Simulation summary

We ran G0W0 from r²SCAN on NaAg3Ti2Se6 (space group P31m) and found that its hot-electron lifetime 15 eV above the conduction band edge (G0W0) is 0.48 fs.